Ga2SeS (space group Pnma) by r2SCAN+D4 -> formation enthalpy -0.72 eV per atom